First-principles data

[r²SCAN+D3(BJ)] tetragonal ordered Si0.75Ge0.25S2 in I-42m: hole conductivity effective mass (directional harmonic mean) = 0.919 mₑ, highest zone-center phonon frequency of the computed cell = 638.4 1/cm, mixing energy relative to GeS2 and SiS2 in the P42/nmc structure = -0.468 meV atom⁻¹
[GGA-PBEsol] tetragonal ordered Mg0.2Zn0.8S in I-4m2: hole conductivity effective mass (directional harmonic mean) = 0.435 mₑ, G_H = 29.68 GPa, Young's modulus E in the Hill approximation = 78.54 GPa, single-crystal elastic constant C11 = 124.3 GPa, single-crystal elastic constant C12 = 35.48 GPa